DFT results

Compound  System  Method  Shortest distance from the molecule's I to the surface's W [Å]  Elevation of the precursor's Hf above the highest non-hydrogen atom of the undisturbed layer [Å]  Adsorbate net charge from Bader analysis [e]
bare W(110) surface  HfI4 adsorbed on a full inhibitor layer of 3-hexyne (bound by hexyne → C6H9* + ½ H2; 3.4 per nm²), less one molecule per cell,, A = 1.48 nm² per cell  r2SCAN+rVV10  3.07  1.3  -0.10